Formula, Space group, Theory, Remark, E_f [eV per atom]
CdHg2SSe2, "Cmc21, #36", DFT (PBEsol), -, -0.33
CuSn, "P2/m, #10", r2SCAN meta-GGA, doubtful: it relaxed to a cell whose proportions differ from the given one's by over 8%, 0.22
LaCuZnGe2, "I-4m2, #119", r2SCAN meta-GGA, -, -0.56
ordered Hf0.8Zr0.2, "I4/m, #87", BEEF-vdW, -, 0.07
ZnAlGaSe4, "I-4, #82", DFT-LDA, -, -0.70
Nb2AuC, P63/mmc, DFT-LDA, -, -0.51
MgTiCu4In2, "P4/mmm, #123", r2SCAN meta-GGA, -, -0.13
CaLa2YRu, "P4/mmm, #123", r2SCAN meta-GGA, -, -0.18
HfPtNi2, P4/mmm, SevenNet-0 (machine-learned potential), -, -0.70
CoNi2RhAl4, "Pmmm, #47", DFT (PBEsol), -, -0.74
Sr2AuGe, Amm2, WC, doubtful: it includes the strain energy of another functional's geometry, -0.63
ordered Ga0.2Al0.8P, "I-4, #82", PET-OMAD-S+D3(BJ) (machine-learned potential), -, -0.48